First-principles data

## S1 Se1 Zn2 (#115), Se(S)[0] center, biaxially strained by +3% in the (001) plane, supercell of 32 atoms, pure-element chemical potentials
DFT (PBE) results
ΔEf: 0.2 eV

## Al2 P1 Sb1 (#115), Vac(P)[0] center, relative to the pure elements, supercell of 32 atoms
SevenNet-l3i5 (machine-learned potential) results
ΔEf: 3.4 eV

## diiron trioxide (#167), Li(i)[0] center, 40-atom host supercell, O-rich regime
DFT (PBEsol) results
ΔEf: -1.1 eV

## diantimony tritelluride (#62), Vac(Sb)[0] center (7-fold site), 40-atom host supercell, Te-rich regime
r2SCAN+rVV10 results
remark: doubtful: it includes the strain energy of another functional's geometry
ΔEf: 1.6 eV